DFT results

We ran r²SCAN on YNiPt (Imma) and found that its density of states at the Fermi energy including spin-orbit interaction is 0.44 per eV per atom and its cohesive energy including spin-orbit coupling is 5.45 eV atom⁻¹.

We ran r2SCAN+rVV10 shifted to the HSE06 gap on CsAgUTe3 (Cmcm) and found that its refractive index at 589 nm for light polarized along a is 2.88, its refractive index for 589 nm light polarised parallel to the b-axis is 2.67 and its index of refraction along c at a wavelength of 589 nm is 2.67.

We ran r²SCAN on Y3Pd2Al4 (C2/m) and found that its cell volume per atom is 20.8 Å³/atom.

We ran r²SCAN on Zr5Si2Bi2 (Cmce) and found that its Fermi-level DOS projected onto Zr 4d orbitals (per eV per Zr atom) is 0.96, its Fermi-level DOS projected onto Si 3p orbitals (per eV per Si atom) is 0.13, its Fermi-level DOS projected onto Bi 6s orbitals (per eV per Bi atom) is 0.019 and its Fermi-level DOS projected onto Bi 6p orbitals (per eV per Bi atom) is 0.17.

When NaLi2PaS4 (P2/m) is calculated with HSE06, the computed smallest direct band-gap energy E_g,dir is 2.68 eV, the computed SOC-corrected band gap is 2.51 eV and the computed E_g^dir (with SOC) is 2.55 eV.

We ran r²SCAN on Cs5Rb2Au5 (C2/m) and found that its cell volume per atom is 49.2 Å³/atom.

We ran r²SCAN on Ni3Pt4Zn (I4/mmm) and found that its ε″ (interband, 0.5 eV) is 112, its ε″ (interband, 0.75 eV) is 72, its ε″ (interband, 1 eV) is 50, its ε″ (interband, 1.25 eV) is 35, its ε″ (interband, 1.5 eV) is 28 and its ε″ (interband, 2 eV) is 22.

We ran HSE06 on Li2SeO3 (P-1) and found that its computed band gap is 5.65 eV.

When Cs2KRuF6 (Fm-3m) is calculated with r²SCAN, the formation energy is -2.66 eV atom⁻¹.

When Ba2FeTeO6 (I4/mmm) is calculated with HSE06, the computed smallest direct band-gap energy E_g,dir is 2.10 eV and the computed SOC-corrected band gap is 1.72 eV.

We ran r²SCAN on TaNbO2N2 (C2/m) and found that its bulk modulus B is 220 GPa.

When ThRu2Ge2 (I4/mmm) is calculated with r²SCAN, the unsigned quadrupole coupling constant (QCC) of Ru is 6.12 MHz, the highest nuclear quadrupole resonance frequency of ruthenium is 1.84 MHz, the electric field gradient (EFG) V_zz at germanium nuclei is 6.22 ×10²¹ V/m², the asymmetry parameter of the electric field gradient at Ge is 0.00, the unsigned quadrupole coupling constant (QCC) of Ge is 29.5 MHz and the highest nuclear quadrupole resonance frequency of germanium is 4.91 MHz.